Relaxed structures from a DFT study of the reaction Cu* + ZrCl4(g) → [1 Zr in Cu's place, with 3 Cl adsorbed]* + CuCl(g) at a top Cu atom (originally bonded to 1 O) on bare Cu2O(111)

They can include metastable forms and reference structures, such as a clean host or a free molecule. Learned potentials proposed many of the starting structures, and made any amorphous part.

A slab (Cl3Cu63O32Zr), relaxed in r2SCAN+rVV10 with the first 48 atoms held:
99
Lattice="11.9648 0 0 -5.9824 10.3618 0 0 0 27.5" pbc="T T F"
O 3.5 1.739 6
O 9.482 1.739 6
O 0.509 6.92 6
O 6.491 6.92 6
Cu -1.04 2.603 6.627
Cu 4.942 2.603 6.627
Cu -4.031 7.784 6.627
Cu 1.951 7.784 6.627
Cu 3.378 0.077 6.687
Cu 9.361 0.077 6.687
Cu 2.124 2.662 6.716
Cu 8.107 2.662 6.716
Cu 0.387 5.258 6.687
Cu 6.369 5.258 6.687
Cu -0.867 7.843 6.716
Cu 5.116 7.843 6.716
O 0.505 3.472 7.111
O 6.487 3.472 7.111
O -2.486 8.653 7.111
O 3.496 8.653 7.111
Cu -2.011 4.684 7.224
Cu 3.971 4.684 7.224
Cu -5.002 9.865 7.224
Cu 0.98 9.865 7.224
O -0.15 0.395 8.472
O 5.833 0.395 8.472
O -3.141 5.576 8.472
O 2.841 5.576 8.472
Cu 0.05 3.676 8.914
Cu 6.032 3.676 8.914
Cu -2.941 8.857 8.914
Cu 3.041 8.857 8.914
Cu 1.334 1.229 9.211
Cu 4.325 1.218 9.158
Cu 7.316 1.229 9.211
Cu 10.307 1.218 9.158
Cu -1.658 6.41 9.211
Cu 1.334 6.399 9.158
Cu 4.325 6.41 9.211
Cu 7.316 6.399 9.158
Cu 2.772 3.872 9.252
Cu 8.754 3.872 9.252
Cu -0.219 9.053 9.252
Cu 5.763 9.053 9.252
O 2.842 2.11 9.836
O 8.824 2.11 9.836
O -0.149 7.291 9.836
O 5.833 7.291 9.836
O -0.255 3.698 10.729
O 5.714 4.062 10.679
O 2.556 8.838 10.732
O -3.151 9.136 10.742
Cu 6.096 2.316 11.237
Cu 1.209 4.671 11.308
Cu -0.28 1.94 11.363
Cu -1.677 4.658 11.432
Cu 4.167 4.817 11.381
Cu 7.259 4.802 11.41
Cu -3.164 7.403 11.377
Cu 4.088 9.697 11.375
Cu -4.729 9.845 11.415
Cu -1.683 10.108 11.365
Cu 1.242 9.956 11.526
Cu 2.598 1.918 11.649
Cu 2.64 7.131 11.588
Cu 8.792 2.101 11.677
Cu -0.275 7.157 11.668
Cu 5.661 7.164 11.669
O 11.61 0.191 11.99
O -3.14 5.658 11.965
O 5.761 0.682 12.187
O 2.622 5.343 12.329
Cu 5.12 2.07 13.399
O 2.513 1.919 13.472
O 8.866 2.133 13.507
O -0.434 7.011 13.513
O 5.615 7.045 13.506
Cu -1.395 2.894 13.562
Cu 7.3 3.314 13.555
Cu -0.686 9.838 13.628
Cu 8.744 0.301 13.69
Cu 4.066 8.049 13.707
Cu -0.267 5.21 13.774
Cu 5.451 5.177 13.79
Cu 8.367 5.533 13.756
Cu 7.167 7.995 13.84
Cu 1.073 8.059 13.787
Cu 5.574 10.266 13.849
Cu 2.71 0.141 13.868
Zr 2.533 3.926 13.87
O 0.372 3.506 14.018
Cu -1.955 7.902 13.992
O 4.496 3.621 14.177
O 2.572 8.944 14.206
O -3.362 8.834 14.551
Cu 0.263 1.965 15.071
Cl 7.572 4.681 15.524
Cl 2.276 5.46 15.73
Cl 11.814 0.106 16.002

A slab (Cl3Cu63O32Zr), relaxed in r2SCAN+rVV10 with the first 48 atoms held:
99
Lattice="11.9648 0 0 -5.9824 10.3618 0 0 0 27.5" pbc="T T F"
O 3.5 1.739 6
O 9.482 1.739 6
O 0.509 6.92 6
O 6.491 6.92 6
Cu -1.04 2.603 6.627
Cu 4.942 2.603 6.627
Cu -4.031 7.784 6.627
Cu 1.951 7.784 6.627
Cu 3.378 0.077 6.687
Cu 9.361 0.077 6.687
Cu 2.124 2.662 6.716
Cu 8.107 2.662 6.716
Cu 0.387 5.258 6.687
Cu 6.369 5.258 6.687
Cu -0.867 7.843 6.716
Cu 5.116 7.843 6.716
O 0.505 3.472 7.111
O 6.487 3.472 7.111
O -2.486 8.653 7.111
O 3.496 8.653 7.111
Cu -2.011 4.684 7.224
Cu 3.971 4.684 7.224
Cu -5.002 9.865 7.224
Cu 0.98 9.865 7.224
O -0.15 0.395 8.472
O 5.833 0.395 8.472
O -3.141 5.576 8.472
O 2.841 5.576 8.472
Cu 0.05 3.676 8.914
Cu 6.032 3.676 8.914
Cu -2.941 8.857 8.914
Cu 3.041 8.857 8.914
Cu 1.334 1.229 9.211
Cu 4.325 1.218 9.158
Cu 7.316 1.229 9.211
Cu 10.307 1.218 9.158
Cu -1.658 6.41 9.211
Cu 1.334 6.399 9.158
Cu 4.325 6.41 9.211
Cu 7.316 6.399 9.158
Cu 2.772 3.872 9.252
Cu 8.754 3.872 9.252
Cu -0.219 9.053 9.252
Cu 5.763 9.053 9.252
O 2.842 2.11 9.836
O 8.824 2.11 9.836
O -0.149 7.291 9.836
O 5.833 7.291 9.836
O -0.235 3.721 10.726
O 5.668 4.055 10.676
O 2.583 8.793 10.746
O -3.152 9.15 10.744
Cu 6.051 2.29 11.187
Cu -0.268 1.953 11.35
Cu 1.237 4.684 11.342
Cu -1.686 4.668 11.397
Cu 4.127 4.816 11.418
Cu 7.22 4.795 11.404
Cu -3.175 7.411 11.36
Cu 4.103 9.683 11.395
Cu -4.737 9.843 11.427
Cu -1.657 10.097 11.352
Cu 1.267 9.924 11.526
Cu 2.6 1.879 11.629
Cu 2.64 7.085 11.639
Cu 8.79 2.092 11.677
Cu -0.287 7.189 11.664
Cu 5.654 7.18 11.668
O -3.165 5.658 11.924
O 11.614 0.211 12.012
O 5.793 0.663 12.19
O 2.616 5.309 12.46
O 2.509 1.824 13.444
Cu 5.205 2.082 13.396
O 8.872 2.117 13.509
O -0.462 7.069 13.511
O 5.605 7.082 13.503
Cu -1.376 2.835 13.564
Cu 7.355 3.344 13.571
Cu -0.755 9.867 13.643
Cu 8.734 0.289 13.71
Cu 5.494 5.196 13.732
Cu -0.258 5.264 13.667
Cu 8.351 5.585 13.724
Cu 4.062 8.088 13.709
O 0.34 3.555 13.822
Cu 1.05 8.105 13.777
Cu 2.681 0.064 13.925
Cu 11.563 0.131 13.886
Zr 2.518 3.739 13.924
Cu 7.148 8.01 13.896
O 4.519 3.643 14.101
Cu -1.989 7.912 14.052
O 2.558 8.94 14.249
O -3.395 8.797 14.683
Cu 0.342 2.195 15.268
Cl 7.609 4.717 15.514
Cl 11.687 0.273 16.029
Cl 2.041 3.671 16.338

A slab (Cl3Cu63O32Zr), relaxed in r2SCAN+rVV10 with the first 48 atoms held:
99
Lattice="11.9648 0 0 -5.9824 10.3618 0 0 0 27.5" pbc="T T F"
O 3.5 1.739 6
O 9.482 1.739 6
O 0.509 6.92 6
O 6.491 6.92 6
Cu -1.04 2.603 6.627
Cu 4.942 2.603 6.627
Cu -4.031 7.784 6.627
Cu 1.951 7.784 6.627
Cu 3.378 0.077 6.687
Cu 9.361 0.077 6.687
Cu 2.124 2.662 6.716
Cu 8.107 2.662 6.716
Cu 0.387 5.258 6.687
Cu 6.369 5.258 6.687
Cu -0.867 7.843 6.716
Cu 5.116 7.843 6.716
O 0.505 3.472 7.111
O 6.487 3.472 7.111
O -2.486 8.653 7.111
O 3.496 8.653 7.111
Cu -2.011 4.684 7.224
Cu 3.971 4.684 7.224
Cu -5.002 9.865 7.224
Cu 0.98 9.865 7.224
O -0.15 0.395 8.472
O 5.833 0.395 8.472
O -3.141 5.576 8.472
O 2.841 5.576 8.472
Cu 0.05 3.676 8.914
Cu 6.032 3.676 8.914
Cu -2.941 8.857 8.914
Cu 3.041 8.857 8.914
Cu 1.334 1.229 9.211
Cu 4.325 1.218 9.158
Cu 7.316 1.229 9.211
Cu 10.307 1.218 9.158
Cu -1.658 6.41 9.211
Cu 1.334 6.399 9.158
Cu 4.325 6.41 9.211
Cu 7.316 6.399 9.158
Cu 2.772 3.872 9.252
Cu 8.754 3.872 9.252
Cu -0.219 9.053 9.252
Cu 5.763 9.053 9.252
O 2.842 2.11 9.836
O 8.824 2.11 9.836
O -0.149 7.291 9.836
O 5.833 7.291 9.836
O -0.354 3.761 10.713
O 5.539 4.037 10.689
O 2.78 9.046 10.747
O -2.997 8.938 10.761
Cu 1.156 4.703 11.183
Cu -0.168 2.012 11.321
Cu 4.359 9.819 11.337
Cu 5.67 2.344 11.435
Cu -1.822 4.663 11.381
Cu 7.083 4.73 11.445
Cu -3.181 7.235 11.442
Cu 2.742 7.326 11.444
Cu -4.505 9.751 11.431
Cu -1.555 9.925 11.406
Cu 1.324 9.993 11.391
Cu 4.03 4.77 11.534
Cu 2.881 1.932 11.674
Cu 8.723 2.323 11.679
Cu -0.017 7.272 11.661
Cu 5.703 7.319 11.682
O -0.051 0.258 11.93
O 5.861 0.595 11.986
O 8.645 5.505 12.069
O 2.442 5.619 12.147
Cu 11.028 0.807 13.496
O 2.837 1.719 13.493
O 8.633 2.645 13.509
Cu 6.748 3.35 13.523
O 0.318 7.142 13.479
O 5.633 7.407 13.527
Cu 1.181 2.516 13.609
Cu -1.581 3.231 13.714
Cu -4.574 7.988 13.725
Cu 4.217 3.277 13.77
Cu 1.477 8.555 13.823
Cu 4.229 8.6 13.85
Cu -2.982 10.271 13.776
Cu -0.424 10.348 13.83
Cu 8.488 5.462 13.905
Cu -1.327 7.944 13.871
Cu 8.721 0.876 13.974
O 0.092 3.958 13.991
Zr 1.45 5.397 14.049
Cu 4.616 5.922 13.998
O -2.955 8.552 14.33
O 2.82 9.537 14.52
O 3.254 4.829 14.578
Cl 5.7 1.964 15.028
Cu -1.497 5.913 15.764
Cl 8.404 5.378 16.016
Cl 0.573 6.142 16.356

A slab (Cl3Cu63O32Zr), relaxed in r2SCAN+rVV10 with the first 48 atoms held:
99
Lattice="11.9648 0 0 -5.9824 10.3618 0 0 0 27.5" pbc="T T F"
O 3.5 1.739 6
O 9.482 1.739 6
O 0.509 6.92 6
O 6.491 6.92 6
Cu -1.04 2.603 6.627
Cu 4.942 2.603 6.627
Cu -4.031 7.784 6.627
Cu 1.951 7.784 6.627
Cu 3.378 0.077 6.687
Cu 9.361 0.077 6.687
Cu 2.124 2.662 6.716
Cu 8.107 2.662 6.716
Cu 0.387 5.258 6.687
Cu 6.369 5.258 6.687
Cu -0.867 7.843 6.716
Cu 5.116 7.843 6.716
O 0.505 3.472 7.111
O 6.487 3.472 7.111
O -2.486 8.653 7.111
O 3.496 8.653 7.111
Cu -2.011 4.684 7.224
Cu 3.971 4.684 7.224
Cu -5.002 9.865 7.224
Cu 0.98 9.865 7.224
O -0.15 0.395 8.472
O 5.833 0.395 8.472
O -3.141 5.576 8.472
O 2.841 5.576 8.472
Cu 0.05 3.676 8.914
Cu 6.032 3.676 8.914
Cu -2.941 8.857 8.914
Cu 3.041 8.857 8.914
Cu 1.334 1.229 9.211
Cu 4.325 1.218 9.158
Cu 7.316 1.229 9.211
Cu 10.307 1.218 9.158
Cu -1.658 6.41 9.211
Cu 1.334 6.399 9.158
Cu 4.325 6.41 9.211
Cu 7.316 6.399 9.158
Cu 2.772 3.872 9.252
Cu 8.754 3.872 9.252
Cu -0.219 9.053 9.252
Cu 5.763 9.053 9.252
O 2.842 2.11 9.836
O 8.824 2.11 9.836
O -0.149 7.291 9.836
O 5.833 7.291 9.836
O 5.681 3.951 10.701
O -3.197 8.941 10.744
O 2.618 8.929 10.712
O -0.106 3.834 10.768
Cu 4.143 9.781 11.315
Cu -1.729 9.925 11.296
Cu 5.696 2.232 11.375
Cu 7.211 4.72 11.421
Cu 1.384 4.752 11.401
Cu 4.216 4.848 11.356
Cu -3.159 7.228 11.432
Cu -4.711 9.79 11.386
Cu 1.225 9.957 11.384
Cu -0.214 2.127 11.506
Cu -1.633 4.586 11.505
Cu 2.627 1.803 11.646
Cu 2.741 7.276 11.558
Cu 8.578 2.193 11.665
Cu -0.071 7.02 11.67
Cu 5.824 7.37 11.665
O 11.665 0.294 11.84
O 5.706 0.512 11.982
O 8.779 5.48 12.033
O 2.816 5.571 12.348
O 2.57 1.509 13.461
O 8.366 2.327 13.497
Cu 10.286 2.837 13.546
O 0.065 6.69 13.49
O 5.803 7.436 13.502
Cu -0.448 9.749 13.501
Cu 11.307 0.467 13.641
Cu 4.184 2.399 13.592
Cu 5.954 5.574 13.588
Cu 8.447 0.5 13.72
Cu 6.734 3.157 13.735
Cu 4.2 8.374 13.716
Cu -2.82 5.196 13.821
Cu 1.304 8.029 13.776
Cu -4.446 7.957 13.876
Cu -2.982 10.141 13.88
Cu -1.429 7.639 13.974
Cu 0.739 2.395 14.054
Cu -0.297 4.793 14.142
O 5.091 3.954 14.189
Zr 3.196 4.906 14.233
O 2.639 9.151 14.216
O 1.516 4.091 14.496
O -2.88 8.484 14.589
Cl -0.408 1.064 15.645
Cl -2.024 4.669 15.703
Cl 3.482 6.48 15.998

A slab (Cl3Cu63O32Zr), relaxed in r2SCAN+rVV10 with the first 48 atoms held:
99
Lattice="11.9648 0 0 -5.9824 10.3618 0 0 0 27.5" pbc="T T F"
O 3.5 1.739 6
O 9.482 1.739 6
O 0.509 6.92 6
O 6.491 6.92 6
Cu -1.04 2.603 6.627
Cu 4.942 2.603 6.627
Cu -4.031 7.784 6.627
Cu 1.951 7.784 6.627
Cu 3.378 0.077 6.687
Cu 9.361 0.077 6.687
Cu 2.124 2.662 6.716
Cu 8.107 2.662 6.716
Cu 0.387 5.258 6.687
Cu 6.369 5.258 6.687
Cu -0.867 7.843 6.716
Cu 5.116 7.843 6.716
O 0.505 3.472 7.111
O 6.487 3.472 7.111
O -2.486 8.653 7.111
O 3.496 8.653 7.111
Cu -2.011 4.684 7.224
Cu 3.971 4.684 7.224
Cu -5.002 9.865 7.224
Cu 0.98 9.865 7.224
O -0.15 0.395 8.472
O 5.833 0.395 8.472
O -3.141 5.576 8.472
O 2.841 5.576 8.472
Cu 0.05 3.676 8.914
Cu 6.032 3.676 8.914
Cu -2.941 8.857 8.914
Cu 3.041 8.857 8.914
Cu 1.334 1.229 9.211
Cu 4.325 1.218 9.158
Cu 7.316 1.229 9.211
Cu 10.307 1.218 9.158
Cu -1.658 6.41 9.211
Cu 1.334 6.399 9.158
Cu 4.325 6.41 9.211
Cu 7.316 6.399 9.158
Cu 2.772 3.872 9.252
Cu 8.754 3.872 9.252
Cu -0.219 9.053 9.252
Cu 5.763 9.053 9.252
O 2.842 2.11 9.836
O 8.824 2.11 9.836
O -0.149 7.291 9.836
O 5.833 7.291 9.836
O 5.653 4.026 10.666
O 2.722 8.835 10.745
O -3.258 9.043 10.737
O -0.187 3.825 10.757
Cu 5.861 2.241 11.117
Cu -1.752 9.944 11.316
Cu 1.318 9.907 11.329
Cu 1.314 4.705 11.395
Cu 7.177 4.773 11.397
Cu 4.168 4.874 11.353
Cu -3.21 7.322 11.424
Cu 4.199 9.756 11.399
Cu -0.298 2.125 11.475
Cu -1.682 4.631 11.493
Cu -4.736 9.899 11.472
Cu 2.739 7.175 11.632
Cu 2.693 2.054 11.684
Cu 8.554 2.071 11.661
Cu -0.138 7.076 11.678
Cu 5.807 7.314 11.676
O 5.76 0.518 11.851
O 11.642 0.363 12.022
O 8.745 5.55 11.971
O 2.723 5.436 12.403
Cu 4.776 1.705 13.219
O 2.806 2.11 13.544
O 8.349 2.109 13.499
Cu 10.107 2.946 13.485
O -0.164 6.841 13.511
O 5.845 7.315 13.52
Cu -0.061 9.841 13.488
Cu 6.756 3.026 13.657
Cu 5.714 5.467 13.656
Cu 4.224 8.2 13.749
Cu 2.873 0.279 13.818
Cu 8.408 0.276 13.769
Cu 11.233 0.519 13.818
Cu 8.908 5.291 13.778
Cu -1.578 7.976 13.831
Cu -4.502 8.145 13.753
O 5.073 3.739 13.915
Cu 1.28 7.923 13.873
Zr 2.962 4.158 14
Cu -0.621 4.962 14.095
O 2.685 8.944 14.335
O 1.048 4.068 14.415
O -3.005 8.932 14.357
Cu 0.087 2.627 14.962
Cl -2.387 5.037 15.744
Cl 3.441 5.761 15.759
Cl 11.164 0.931 15.912

A slab (Cl3Cu63O32Zr), relaxed in r2SCAN+rVV10 with the first 48 atoms held:
99
Lattice="11.9648 0 0 -5.9824 10.3618 0 0 0 27.5" pbc="T T F"
O 3.5 1.739 6
O 9.482 1.739 6
O 0.509 6.92 6
O 6.491 6.92 6
Cu -1.04 2.603 6.627
Cu 4.942 2.603 6.627
Cu -4.031 7.784 6.627
Cu 1.951 7.784 6.627
Cu 3.378 0.077 6.687
Cu 9.361 0.077 6.687
Cu 2.124 2.662 6.716
Cu 8.107 2.662 6.716
Cu 0.387 5.258 6.687
Cu 6.369 5.258 6.687
Cu -0.867 7.843 6.716
Cu 5.116 7.843 6.716
O 0.505 3.472 7.111
O 6.487 3.472 7.111
O -2.486 8.653 7.111
O 3.496 8.653 7.111
Cu -2.011 4.684 7.224
Cu 3.971 4.684 7.224
Cu -5.002 9.865 7.224
Cu 0.98 9.865 7.224
O -0.15 0.395 8.472
O 5.833 0.395 8.472
O -3.141 5.576 8.472
O 2.841 5.576 8.472
Cu 0.05 3.676 8.914
Cu 6.032 3.676 8.914
Cu -2.941 8.857 8.914
Cu 3.041 8.857 8.914
Cu 1.334 1.229 9.211
Cu 4.325 1.218 9.158
Cu 7.316 1.229 9.211
Cu 10.307 1.218 9.158
Cu -1.658 6.41 9.211
Cu 1.334 6.399 9.158
Cu 4.325 6.41 9.211
Cu 7.316 6.399 9.158
Cu 2.772 3.872 9.252
Cu 8.754 3.872 9.252
Cu -0.219 9.053 9.252
Cu 5.763 9.053 9.252
O 2.842 2.11 9.836
O 8.824 2.11 9.836
O -0.149 7.291 9.836
O 5.833 7.291 9.836
O -0.272 3.86 10.715
O 5.612 3.901 10.71
O 2.837 8.911 10.739
O -3.278 9.098 10.722
Cu -1.684 9.875 11.248
Cu 1.208 4.797 11.288
Cu -0.262 2.141 11.405
Cu 5.747 2.185 11.43
Cu 7.13 4.708 11.436
Cu -1.738 4.756 11.409
Cu 4.121 4.786 11.402
Cu -3.308 7.39 11.435
Cu 1.372 9.821 11.398
Cu 4.287 9.845 11.433
Cu -4.75 9.956 11.436
Cu 2.775 7.25 11.584
Cu 8.836 2.172 11.671
Cu 2.68 2.254 11.683
Cu 5.75 7.175 11.687
Cu -0.319 7.378 11.665
O 5.841 0.391 11.851
O 8.683 5.614 11.95
O 11.709 0.441 12.112
O 2.607 5.522 12.292
Cu 4.912 0.499 13.482
O 8.82 2.288 13.51
O 2.573 2.473 13.532
Cu 7.051 3.017 13.455
O 5.769 7.078 13.524
O -0.488 7.478 13.498
Cu 4.676 2.888 13.562
Cu -1.535 3.235 13.572
Cu 8.824 0.45 13.675
Cu 4.274 8.151 13.701
Cu 1.182 8.299 13.676
Cu 8.458 5.334 13.75
Cu -0.466 5.635 13.76
Cu 7.168 8.265 13.751
Cu -1.978 8.499 13.817
Cu 2.56 0.685 13.936
Cu 11.647 0.164 13.973
O 0.188 3.901 14.043
Zr 2.321 4.498 14.039
O 2.762 9.067 14.097
Cu 5.975 5.118 14.154
O -3.462 9.318 14.405
O 4.21 4.517 14.483
Cu 0.12 2.369 15.109
Cl 7.753 5.099 15.705
Cl 1.714 6.062 15.799
Cl -0.134 0.524 16.113
